Simulation summary

compound & space group & system & theory & remark & result \\
\hline
bixbyite In2O3 & Ia-3 & interstitial F, in its lowest form at each charge & HSE06 & the supercell may bias an open shell's anisotropy; not checked against measurements & transition level above the valence band top at a hydrostatic volume change of -1.5% (0/-1) 0.961 eV; transition level above the valence band top at a hydrostatic volume change of +1.5% (0/-1) 1.009 eV; transition level above the valence band top at -2% biaxial strain in the (001) plane in the most favourable orientation (0/-1) 1.003 eV; transition level above the valence band top at +2% biaxial strain in the (001) plane in the most favourable orientation (0/-1) 1.061 eV; transition level above the valence band top at -1% strain under uniaxial stress along [110] in the most favourable orientation (0/-1) 0.986 eV; transition level above the valence band top at +1% strain under uniaxial stress along [110] in the most favourable orientation (0/-1) 1.015 eV \\
N on O's site in a stack of orthorhombic Hf0.5Zr0.5O2 between W(001) electrodes with 6.0 more O per nm² & - & 9.1 Å from the electrode's outer plane at interface 2, in the orthorhombic Hf0.5Zr0.5O2, at a site bonded to 2 Hf + 1 Zr, 7.5×10¹³ per cm² & r2SCAN & one site in one model & charge state at the electrode's Fermi level -1 e; number of Bader electrons that the electrode gains from the defect -0.39; Bader charge of the N atom -1.71 e; length of the N atom's shortest bond, to Hf 2.04 Å \\
P21/c ZrO2 with 6.25% La on the cation sublattice, 1.56% compensating vacancies on the O sublattice and sequential dopant filling of adjacent (010) cation planes (indexed in the polar cell) & - & stress-free, Zr30La2O63 cell & r2SCAN & not checked against measurements & mean optical permittivity 4.83 \\
amorphous In-Ga-Zn-O (In:Ga:Zn = 3:1:2) & - & Ga atom (bonded to 4 O; 2.97 Å from the defect) at interstitial H (charge +1; as a hydroxyl; nearest metals Zn at 2.4 Å, In at 2.5 Å, In at 2.7 Å, Ga at 3.0 Å and In at 3.0 Å) & r2SCAN & such values missed their lab check; a learned potential made the glass & quadrupole coupling C_Q of ⁷¹Ga -8.7 MHz; field-gradient asymmetry η 0.68 \\
the reaction Ni(PF3)3* → Ni(PF3)2* + PF3* on Ni/Si-terminated NiSi(111) & - & - & RPBE//rev-vdW-DF2 & an earlier saddle may be higher & activation barrier from the adsorbed reactant 0.71 eV \\
*CH2C(CH2)CH2O → *CH2C(CH)CH2O + *H over Ru(10-15) & - & - & r²SCAN+rVV10//rev-vdW-DF2 & the same calculation in rev-vdW-DF2 missed its lab check & activation barrier from the adsorbed reactant 0.63 eV \\
Ru interstitial in a-Ru72B28 & - & relaxed from the largest voids, mean over sites & RPBE on r²SCAN geometries & not checked against measurements; a learned potential made the glass; other atoms move most in some hops; a lower path may be missing & solution energy at the easiest hop's saddle (against bulk Ru) 2.49 eV \\
zinc-blende AlAs & F-43m & O on As's site, in its lowest form at each charge & HSE06 & a charge isn't stable at this strain; not checked against measurements & transition level above the valence band top at a hydrostatic volume change of -1.5% (+1/0) 1.395 eV; transition level above the valence band top at -2% biaxial strain in the (001) plane in the most favourable orientation (+1/0) 1.277 eV; transition level above the valence band top at +2% biaxial strain in the (001) plane in the most favourable orientation (+1/0) 1.304 eV; transition level above the valence band top at -1% strain under uniaxial stress along [110] in the most favourable orientation (+1/0) 1.345 eV; transition level above the valence band top at +1% strain under uniaxial stress along [110] in the most favourable orientation (+1/0) 1.386 eV \\
Si-alloyed polar Pca2₁ Hf0.5Zr0.5O2 with Si on 6.25% of cation sites & - & (111) film at 0% biaxial strain, one quasi-random Hf15Zr15Si2O64 cell, uniform polarization reversal through the tetragonal structure & r2SCAN & not checked against measurements; the tetragonal structure is distorted & switching barrier 20.3 meV per formula unit; energy of the reversed state relative to the start, with the dopants left in place 8.4 meV per formula unit; spontaneous polarization (half the charge switched along c) 41.9 μC/cm² \\
hcp Ru(0001) / B20 CoSi(001) junction & - & listed from the bottom up, matched at 15:5 surface cells, strained by up to 1.2%, each crystal's close-packed rows turned from the last one's by 3° & r²SCAN + Landauer transport & this method missed its lab check on sharp joins of pure metals; an idealized interface; sensitive to the cell, as the crystal has few channels & specific resistance of one spin channel alone (spin up) 41.3 fΩ m²; specific resistance of one spin channel alone (spin down) 67.9 fΩ m² \\
amorphous In-Ga-Zn-O (In:Ga:Zn = 2:2:1) & - & O atom (bonded to 3 In and 1 Zn at 1.93 to 2.61 Å), defect-free, quenched sample 8 & r2SCAN & such values missed their lab check; a learned potential made the glass & quadrupole coupling C_Q of ¹⁷O 2.25 MHz; field-gradient asymmetry η 0.67 \\
perovskite-phase SrHfO3 & - & (111) film at 0% biaxial strain, space group Pnma, pseudocubic axes a ≤ b ≤ c, single domain at 0 K and fixed strain & PBEsol & not checked against measurements & mean static permittivity 30.3; static permittivity normal to the film 31.5; static permittivity along a 31.3; static permittivity along b 29.8; static permittivity along c 29.8 \\